* amorphous Si2N2O with 1.7 NH2, 3.4 OH and 3.4 NH per nm², etch step (*NH)2(*O)SiF + HF(g) → (*NH)2SiF2 + *OH (HF breaking the Si-O back bond, with a neighbouring group of the surface as the proton's relay), at the Si that starts bonded to F at 1.59, O at 1.64, N at 1.69 and N at 1.71 Å, whose 1.64 Å bond breaks, 1.18 nm² cell: r²SCAN+rVV10 (remark: its edge-sharing tetrahedra may be unusually reactive; one patch of a glass that a learned potential made; one site of one small amorphous model; the surface is metastable, as it has a lower form) length of the newly formed Si–F bond in the product 1.59 Å, length of the newly formed N–H bond in the product 1.02 Å, length of the newly formed O–H bond in the product 0.97 Å